DFT results

1. NaCu2Ag3Cl6 (space group #5): PET-OMat-S (machine-learned potential) (remark: doubtful: the cell and its end members may not have kept one structure) energy of mixing ΔE_mix (reference states: CuAgCl2 and NaAgCl2, both in space group P-4m2) -1.697 meV per atom